Calculated properties

* amorphous Ga-Zn-O with Ga:Zn = 1:5, Zn atom (neighbours O at 1.83, 1.95 and 1.95 Å; nearest metal Zn at 2.76 Å; 3.89 Å from the defect) at an O vacancy (charge +2; the missing O was bonded to 2 Ga and 1 Zn; nearest metals Zn at 2.3 Å, Ga at 2.9 Å, Ga at 2.9 Å, Zn at 3.0 Å and Zn at 3.2 Å): r²SCAN (remark: such values missed their lab check; a learned potential made the glass; includes a lasting rearrangement of the glass) C_Q(⁶⁷Zn) 52.3 MHz, quadrupolar asymmetry 0.55
* amorphous In-Zn-O with In:Zn = 2:1, Zn atom (bonded to 4 O; 3.86 Å from the defect) at an O vacancy (charge 0; the missing O was bonded to 3 In; nearest metals In at 1.3 Å, In at 1.7 Å, In at 3.4 Å, Zn at 3.5 Å and In at 3.5 Å): r²SCAN (remark: such values missed their lab check; a learned potential made the glass; the structure isn't a minimum in HSE06; it may ionize in a larger cell; includes a lasting rearrangement of the glass) C_Q(⁶⁷Zn) 17.1 MHz, quadrupolar asymmetry 0.66
* amorphous Ga-Zn-O with Ga:Zn = 1:2, Zn atom (bonded to 3 O and 1 H; to 4 O without the defect; 1.76 Å from the defect) at interstitial H (charge -1; as H on metal; nearest metals Zn at 1.7 Å, Zn at 1.8 Å, Zn at 2.7 Å, Zn at 3.0 Å and Zn at 3.3 Å): HSE06 on r2SCAN geometries (remark: such values missed their lab check; a learned potential made the glass; usually not the lowest form at this charge; includes a lasting rearrangement of the glass) C_Q(⁶⁷Zn) 13.7 MHz
* amorphous In-Zn-O with In:Zn = 1:1, Zn atom (bonded to 4 O; to 5 O without the defect; 2.15 Å from the defect) at an O vacancy with one H 2.3 Å away (charge -1; as H on metal; the missing O was bonded to 1 In and 3 Zn; the metals nearest to the vacant site are In at 1.9 Å, Zn at 2.0 Å, Zn at 2.2 Å, Zn at 2.2 Å and In at 3.0 Å): r²SCAN (remark: such values missed their lab check; a learned potential made the glass; it may ionize in a larger cell; metals trap two of the electrons, and in HSE06 such forms are almost never as stable as charge +1; the sign means little, as η is near 1) C_Q(⁶⁷Zn) 26.5 MHz, quadrupolar asymmetry 0.98
* a-InGaZnO (In:Ga:Zn = 1:4:1), Zn atom (bonded to 4 O; 3.17 Å from the defect) at an O vacancy holding two H (charge 0; as two H on metals; the missing O was bonded to 1 In, 1 Ga and 1 Zn; nearest metals Zn at 2.1 Å, Ga at 2.2 Å, In at 2.6 Å, Ga at 2.8 Å and Zn at 3.1 Å): LAK on r2SCAN geometries (remark: such values missed their lab check; a learned potential made the glass) C_Q(⁶⁷Zn) 31.5 MHz
* amorphous In-Zn-O with In:Zn = 1:2, Zn atom (bonded to 4 O at 1.97 to 2.00 Å), pristine, quenched model 3: r2SCAN with semicore states (remark: such values missed their lab check; a learned potential made the glass) C_Q(⁶⁷Zn) -16.0 MHz
* amorphous In-Zn-O with In:Zn = 1:5, Zn atom (bonded to 5 O; 3.54 Å from the defect) at interstitial H (charge -1; as a hydroxyl; nearest metals Zn at 2.3 Å, Zn at 2.5 Å, Zn at 2.5 Å, Zn at 2.5 Å and In at 2.8 Å): HSE06 on r2SCAN geometries (remark: such values missed their lab check; a learned potential made the glass; it may ionize in a larger cell; metals trap two of the electrons, and in HSE06 such forms are almost never as stable as charge +1; includes a lasting rearrangement of the glass) C_Q(⁶⁷Zn) 12.0 MHz
* amorphous InGaZnO4, Zn atom (bonded to 4 O; 3.80 Å from the defect) at an O vacancy with one H 2.2 Å away (charge -1; as H on metal; the missing O was bonded to 1 In, 1 Ga and 1 Zn; the metals nearest to the vacant site are In at 1.6 Å, Ga at 1.7 Å, Zn at 2.5 Å, Zn at 2.7 Å and Ga at 3.7 Å): r²SCAN (remark: such values missed their lab check; a learned potential made the glass; metals trap two of the electrons, and in HSE06 such forms are almost never as stable as charge +1) C_Q(⁶⁷Zn) 20.9 MHz, quadrupolar asymmetry 0.59
* a-InGaZnO (In:Ga:Zn = 2:1:2), Zn atom (bonded to 4 O; 3.28 Å from the defect) at an O vacancy with one H 3.5 Å away (charge -1; as H on metal; the missing O was bonded to 1 In, 1 Ga and 1 Zn; the metals nearest to the vacant site are Zn at 1.7 Å, In at 1.9 Å, In at 2.4 Å, Zn at 3.3 Å and In at 3.4 Å): HSE06 on r2SCAN geometries (remark: such values missed their lab check; a learned potential made the glass; it may ionize in a larger cell; metals trap two of the electrons, and in HSE06 such forms are almost never as stable as charge +1) C_Q(⁶⁷Zn) -31.2 MHz
* amorphous Ga-Zn-O with Ga:Zn = 1:1, Zn atom (bonded to 5 O; 3.80 Å from the defect) at an O vacancy holding one H (charge -1; as H on metal; the missing O was bonded to 2 Ga and 1 Zn; nearest metals Ga at 1.8 Å, Ga at 1.8 Å, Zn at 2.4 Å, Zn at 3.0 Å and Zn at 3.3 Å): r²SCAN (remark: such values missed their lab check; a learned potential made the glass; metals trap two of the electrons) C_Q(⁶⁷Zn) -30.6 MHz, quadrupolar asymmetry 0.89
* amorphous In-Zn-O with In:Zn = 1:3, Zn atom (bonded to 5 O; 3.99 Å from the defect) at interstitial H (charge -1; as H on metal; nearest metals Zn at 1.5 Å, Zn at 1.8 Å, Zn at 2.1 Å, Zn at 2.7 Å and Zn at 3.1 Å): LAK on r2SCAN geometries (remark: such values missed their lab check; a learned potential made the glass; usually not the lowest form at this charge; the sign means little, as η is near 1) C_Q(⁶⁷Zn) 15.0 MHz
* amorphous In-Ga-Zn oxide (In:Ga:Zn = 5:1:3), Zn atom (bonded to 4 O at 1.89 to 2.15 Å), defect-free, quenched sample 6: LAK on r2SCAN geometries (remark: such values missed their lab check; a learned potential made the glass) C_Q(⁶⁷Zn) -24.7 MHz
* amorphous In-Ga-Zn oxide (In:Ga:Zn = 3:1:1), Zn atom (bonded to 4 O; 3.51 Å from the defect) at an O vacancy with one H 3.4 Å away (charge -1; as H on metal; the missing O was bonded to 2 In, 1 Ga and 1 Zn; the metals nearest to the vacant site are In at 1.9 Å, In at 1.9 Å, In at 2.5 Å, Zn at 2.5 Å and Ga at 3.3 Å): r²SCAN (remark: such values missed their lab check; a learned potential made the glass; metals trap two of the electrons, and in HSE06 such forms are almost never as stable as charge +1) C_Q(⁶⁷Zn) 7.5 MHz, quadrupolar asymmetry 0.82
* amorphous In-Ga-Zn oxide (In:Ga:Zn = 1:1:4), Zn atom (bonded to 4 O; 3.69 Å from the defect) at an O vacancy with one H 2.9 Å away (charge -1; as H on metal; the missing O was bonded to 4 Zn; the metals nearest to the vacant site are Zn at 1.1 Å, Zn at 1.6 Å, Zn at 2.2 Å, Zn at 3.2 Å and Zn at 3.3 Å): HSE06 on r2SCAN geometries (remark: such values missed their lab check; a learned potential made the glass; metals trap two of the electrons, and in HSE06 such forms are almost never as stable as charge +1; includes a lasting rearrangement of the glass) C_Q(⁶⁷Zn) -24.5 MHz
* a-InGaZnO (In:Ga:Zn = 1:3:6), Zn atom (bonded to 4 O; 3.97 Å from the defect) at an O vacancy (charge 0; the missing O was bonded to 1 Ga and 2 Zn; nearest metals Zn at 1.3 Å, Ga at 1.6 Å, Ga at 2.8 Å, Zn at 2.9 Å and Zn at 3.4 Å): HSE06 on r2SCAN geometries (remark: such values missed their lab check; a learned potential made the glass) C_Q(⁶⁷Zn) 46.8 MHz
* a-InGaZnO (In:Ga:Zn = 1:1:2), Zn atom (bonded to 4 O at 1.90 to 2.20 Å), pristine, quenched model 8: r2SCAN with semicore states (remark: such values missed their lab check; a learned potential made the glass; the sign means little, as η is near 1) C_Q(⁶⁷Zn) 29.0 MHz
* amorphous Ga-Zn-O with Ga:Zn = 2:1, Zn atom (bonded to 4 O; 3.27 Å from the defect) at an O vacancy (charge 0; the missing O was bonded to 3 Ga; nearest metals Ga at 1.4 Å, Ga at 2.2 Å, Ga at 2.8 Å, Zn at 3.3 Å and Ga at 3.3 Å): r²SCAN (remark: such values missed their lab check; a learned potential made the glass) C_Q(⁶⁷Zn) 25.9 MHz, quadrupolar asymmetry 0.19